crystal, symmetry, system, functional, surface energy per unit area [J/m²]
Ti2Ca5N6(110) slab, "C2/c, monoclinic", -, r2SCAN, 1.23
CrAs, P63/mmc, (10-10) surface, r2SCAN, 1.39